First-principles data

Q: What does r²SCAN+rVV10 give for the band of the rock of CH3 bonded to C (mixed with the twist of CH2 bonded to C and Zn; the lower in wavenumber of 2 such; 2 modes per cell) at the reacting site after the step O-H* + ZnEt2 → O-ZnEt* + C2H6 on amorphous InGaZnO4 surface model (OH coverage = 6.9 nm⁻²) (1.2 nm² supercell) (remark: not checked against measurements; one small patch, and a learned potential made the glass; noisy force constants; the product may have lower forms)?
A: The IIR per cell (E ⊥ surface) is 0.8 km/mol.

Task: estimate the r²SCAN+rVV10 result for the band of the symmetric N-H stretch of NH2 bonded to two Hf (3 modes per cell) at the reacting site before the step N-H* + HfCl4 → N-HfCl3* + HCl on aminated monoclinic HfO2(001) with surface densities of 3.8 bridging NH2/nm² and 3.8 bridging OH/nm² (1.1 nm² supercell) (remark: not checked against measurements).
Answer: IIR per cell (E ⊥ surface) 4.4 km/mol

Task: estimate the rev-vdW-DF2 result for the band of the symmetric Si-H stretch of SiH2 bonded to Cl and Ge (one mode per cell) at the reacting site after the step SiH3Cl(g) → SiH2Cl* + H* (at neighbouring atoms of two dimers in one row (bare Si and bare Ge)) on bare Si(001) slab with the (2×1) reconstruction (2.4 nm² supercell) (remark: not checked against measurements; the product may have lower forms).
Answer: IIR per cell (E ⊥ surface) 16 km/mol

Q: What does rev-vdW-DF2 give for the band of the O-H stretch of hydrogen-bonded OH bonded to Si (the lower in wavenumber of 2 such; one mode per cell) at the reacting site after the step O-H* + SiMe3(OMe) → O-SiMe2(OMe)* + CH4 on alpha-cristobalite SiO2 (101) surface carrying 4.9 × 10¹⁴ single silanols/cm² (1.6 nm² supercell) (remark: not checked against measurements; the product may have lower forms)?
A: The IIR per cell (E ⊥ surface) is 190 km/mol.

Q: What does PBEsol give for the band of the antisymmetric deformation of CH3 bonded to Si (6 modes per cell) at the reacting site after the step O-H* + SiMe3(NMe2) → O-SiMe3* + HNMe2 on β-Si3N4(0001) with 6.0 OH and 6.0 NH per nm² (1.5 nm² cell) (remark: not checked against measurements; the product may have lower forms)?
A: The IIR per cell (E ⊥ surface) is 14 km/mol.

Task: estimate the rev-vdW-DF2 result for the band of the skeletal bend at C bonded to Mo and O (mixed with the skeletal bend at Mo bonded to five C and four Cu; the 2nd highest in wavenumber of 3 such; 4 modes per cell) at the reacting site after the step Mo(CO)6 → Mo(CO)5* + CO* on bare (111)-oriented Cu (0.9 nm² supercell) (remark: not checked against measurements; the product may have lower forms).
Answer: IIR per cell (E ⊥ surface) 4.2 km/mol

Q: What does PBEsol give for the band of the N-H stretch of weakly hydrogen-bonded NH bonded to three Al (one mode per cell) at the reacting site before the step N-H* + N-Hf(NH2)3* → (N)2Hf(NH2)2* + NH3 (earlier: HfCl4 binds at N-H and loses Cl as HCl, then NH3 replaces the grafted group's Cl with NH2, releasing HCl (three times)) on AlN(10-10) surface with each top-layer Al capped by one NH2 and each top-layer N by one H (0.9 nm² supercell) (remark: not checked against measurements; another conformer than in r2SCAN+rVV10; rough, from few k-points)?
A: The total in-plane IR intensity per cell (both components added) is 10 km/mol.

Q: What does r²SCAN+rVV10 give for the band of the antisymmetric C-H stretch of CH2 bonded to C and S (mixed with the antisymmetric C-H stretch of CH3 bonded to C; one mode per cell) at the reacting site after the step EtSH → SEt* + H* (EtSH dissociates at a bond to H) on bare (0001)-oriented Ru (1.0 nm² supercell) (remark: not checked against measurements; the product may have lower forms)?
A: The IIR per cell (E ⊥ surface) is 0.0 km/mol.

Task: estimate the PBEsol result for the band of the rock of CH3 bonded to O (2 modes per cell) at the reacting site before the step OMe* + H* → MeOH (earlier: MeOH dissociates at a bond to H) on bare Ir(111) (1.0 nm² cell) (remark: not checked against measurements).
Answer: IIR per cell (E ⊥ surface) 5.2 km/mol

Task: estimate the rev-vdW-DF2 result for the band of the antisymmetric deformation of CH3 bonded to C (the higher in wavenumber of 2 such; one mode per cell) at the reacting site before the step Et* + H* → C2H6 (earlier: C2H6 dissociates at a bond to H) on bare Rh(111) (1.0 nm² cell) (remark: not checked against measurements).
Answer: IIR per cell (E ⊥ surface) 0.6 km/mol

Task: estimate the PBEsol result for the band of the umbrella of CH3 bonded to Si (3 modes per cell) at the reacting site after the step SiMe3(NMe2) → SiMe3* + NMe2* on clean (-111) surface of ZrO2 in the monoclinic phase (1.3 nm² supercell) (remark: not checked against measurements; the product may have lower forms; rough, from few k-points).
Answer: total in-plane IR intensity per cell (both components added) 100 km/mol